Si3Ge5 (P-43m), +1% biaxial strain in the (001) plane / DFT-PBE / strain energy Es: 1.924 meV atom⁻¹ / mean in-plane stress σ∥ (positive = tensile): 1.348 GPa